| Formula | Case | Method | Remark | Defect level (+2/+1) above EV of a-Y₂O₃ [eV] | Separation between the amorphous Y₂O₃ conduction-band edge and the +2/+1 trap level, EC − Et [eV] | Defect level (+2/+1) above EV of a-SiO₂ [eV] | Separation between the amorphous SiO₂ conduction-band edge and the +2/+1 trap level, EC − Et [eV] |
|---|---|---|---|---|---|---|---|
| O-vacancy defect near the interface of an amorphous Y₂O₃ film on amorphous SiO₂ | 2.7 Å into the amorphous Y2O3 from interface 1, at a site bonded to 4 Y | HSE06 | one site in one model; a metastable level; the glass itself may hold the carrier; the defect moves or rebonds away from this site; a nearby site is lower; a lower state of another sort isn't counted; a lower structure may be missing; this method missed its lab check | 4.37 | 0.78 | 5.89 | 1.58 |